{"compound": "NiSi2", "system": "A step (close-packed, with a square microfacet) on the (111) surface, fluorite structure, unreconstructed, terrace ending in a whole Si-Ni-Si layer, one layer high, from the vicinal (223) surface with terraces 15.4 Å wide, third lowest-energy edge termination in PBEsol at midway chemical potentials, whose least coordinated atom is Ni with 4 neighbours, with 1 fewer Si atom per period than the crystal and its terraces would have", "method": "DFT-PBEsol", "remark": "the same calculation in r2SCAN+rVV10 missed its lab check", "step formation energy per period (chemical potentials midway between the pure elements' limits) [meV]": 1063, "step formation energy per length (chemical potentials midway between the pure elements' limits) [meV/Å]": 278.9, "step formation energy per period (Ni-rich, at pure Ni's chemical potential) [meV]": 725, "step formation energy per period (Si-rich, at pure Si's chemical potential) [meV]": 1401}
{"compound": "RuAl", "space_group": "Pm-3m", "system": "step along [010] on the Al-ended (100) surface, unreconstructed, one layer high, from the vicinal (501) surface with terraces 14.9 Å wide, second lowest-energy edge termination in PBEsol at midway chemical potentials, whose least coordinated atom is Al with 8 neighbours, with 0.5 fewer Al atoms per period than the crystal and its terraces would have", "method": "DFT-PBEsol", "remark": "the same calculation in r2SCAN+rVV10 missed its lab check", "step formation energy per period (chemical potentials midway between the pure elements' limits) [meV]": 1139, "step formation energy per length (chemical potentials midway between the pure elements' limits) [meV/Å]": 382.6, "step formation energy per period (Ru-rich, at pure Ru's chemical potential) [meV]": 832, "step formation energy per period (Al-rich, at pure Al's chemical potential) [meV]": 1446}
{"compound": "WSi2", "system": "ledge along [1-10] on the (110)-oriented surface, C11b structure, unreconstructed, one layer high, from the vicinal (1 1 -1) surface with terraces 7.8 Å wide, second lowest-energy edge termination in PBEsol at midway chemical potentials, whose least coordinated atom is Si with 5 neighbours, stoichiometric", "method": "r2SCAN+rVV10 on rescaled PBEsol geometries", "remark": "this method missed its lab check; the unreconstructed terrace may be unstable against steps", "step formation energy per period [meV]": 509, "step formation energy per length [meV/Å]": 112.1}
{"compound": "NiAl", "space_group": "Pm-3m", "system": "step along [1-11] on the (110) surface, unreconstructed, one layer high, from the vicinal (6 5 -1) surface with terraces 12.9 Å wide", "method": "r2SCAN+rVV10 on rescaled PBEsol geometries", "remark": "this method missed its lab check", "step formation energy per period [meV]": 745, "step formation energy per length [meV/Å]": 150.5}
{"compound": "Cu", "space_group": "Fm-3m", "system": "step along [010] on the (100) surface, unreconstructed, one layer high, from the vicinal (701) surface with terraces 12.5 Å wide", "method": "LDA on rescaled PBEsol geometries", "remark": "the same calculation in r2SCAN+rVV10 missed its lab check", "step formation energy per period [meV]": 329, "step formation energy per length [meV/Å]": 93.4}
{"compound": "Al", "space_group": "Fm-3m", "system": "densely packed, square-faceted A step on the (111) facet, unreconstructed, monatomic step, from vicinal (557), terrace width 13.9 Å", "method": "r2SCAN+rVV10 on rescaled PBEsol geometries", "remark": "this method missed its lab check", "step formation energy per period [meV]": 272, "step formation energy per length [meV/Å]": 96.7}
{"compound": "Rh", "space_group": "Fm-3m", "system": "step along [011] on the (100) surface, unreconstructed, one layer high, from the vicinal (3 -1 1) surface with terraces 4.0 Å wide", "method": "LDA on rescaled PBEsol geometries", "remark": "the same calculation in r2SCAN+rVV10 missed its lab check", "step formation energy per period [meV]": 268, "step formation energy per length [meV/Å]": 101.0}
{"compound": "Ru", "space_group": "P63/mmc", "system": "step along [0001] on the (10-10) surface, unreconstructed, terrace ending in a close pair of planes, one layer high, from the vicinal (6-1-50) surface with terraces 14.8 Å wide, second lowest-energy edge termination in PBEsol, whose least coordinated atom is Ru with 5 neighbours", "method": "LDA on rescaled PBEsol geometries", "remark": "the same calculation in r2SCAN+rVV10 missed its lab check", "step formation energy per period [meV]": 1204, "step formation energy per length [meV/Å]": 285.3}